Simulation summary

Within r²SCAN, a C–C defect pair (CO–CO) in ferroelectric orthorhombic hafnium oxide (charge +4, at a 4-fold site of O, C1 symmetry, local vibrational mode: the highest of 4, shared by the defect's C and C) (remark: its lab check passed, but had no case like this) is found to have a harmonic frequency of 1505 cm^-1 and a harmonic vibrational frequency with carbon-13 substituted for both of the defect's carbon-12 atoms of 1447 cm^-1. Within r2SCAN+rVV10, the band of the Hf-N stretch of N bonded to two C and Hf (mixed with the rock of CH3 bonded to N; symmetric N-C stretch of CH3 bonded to N; one mode per cell) at the reacting site after the step O-Hf(C5H5)(NMe2)2* → O-HfH(C5H5)(NMe2)* + MeN=CH2 (earlier: HfCp(NMe2)3 binds at O-H and loses NMe2 as HNMe2) on α-cristobalite SiO2(101) with 4.9 single silanols per nm² (1.6 nm² cell) (remark: such values missed their lab check in r2SCAN+rVV10; the product may have lower forms) is found to have a harmonic vibrational frequency of 541 cm^-1 and a vibrational wavenumber in the harmonic approximation with hydrogen exchanged for deuterium of 480 cm^-1. Within r2SCAN+rVV10, the band of the antisymmetric C-H stretch of CH2 bonded to C and Ru (one mode per cell) at the reacting site after the step Pt(MeCp)Me3 → C9H15Pt* + H* (Pt(MeCp)Me3 dissociates at a C-H bond of the ring's methyl) on clean Ru(0001) surface (computational cell 1.0 nm² in area) (remark: such values missed their lab check in r2SCAN+rVV10; the product may have lower forms) is found to have a harmonic vibrational frequency of 3117 cm^-1, a band position with Morse anharmonic correction of 2984 cm^-1 and a vibrational wavenumber in the harmonic approximation with hydrogen exchanged for deuterium of 2316 cm^-1. The band of the C-C stretch of CH3 bonded to C (mixed with the rock of CH3 bonded to C; bend of CH bonded to two C and Ru; one mode per cell) at the reacting site after the step N-H* + Ru(EtCp)(dmpd) → N-Ru(EtCp)* + Hdmpd (dmpd = 2,4-dimethylpentadienyl) on (0001)-oriented β-Si3N4 with 6.0 NH2 and 6.0 NH surface species per nm² (computational cell 1.5 nm² in area) was studied in PBEsol (remark: such values missed their lab check in r2SCAN+rVV10; the product may have lower forms), where its harmonic vibrational frequency equals 960 cm^-1. Within r2SCAN+rVV10, a gain peak (mostly the Si-H stretch of SiH bonded to three Si) in the infrared difference spectrum (after less before, reacting groups only, field normal to the surface, 20 cm-1 line width) of the step SnH4(g) → SnH3* + H* (at neighbouring atoms of two dimers in one row (bare Si and bare Ge)) on bare Si(001)-2×1 (computational cell 2.4 nm² in area) (remark: the product may have lower forms) is found to have a harmonic vibrational frequency of 2166 cm^-1.